Computed values

## ordered Hf$_{1.5}$Ti$_{0.5}$Pt$_{3}$ (space group Amm2, no. 38)
r2SCAN results
N(E) within ~0.4 eV of E$_{F}$: 0.481 states/eV per atom
ΔE$_{mix}$ vs. I4/mmm Hf$_{2}$Pt$_{3}$ and I4/mmm Ti$_{2}$Pt$_{3}$: 7.108 meV/atom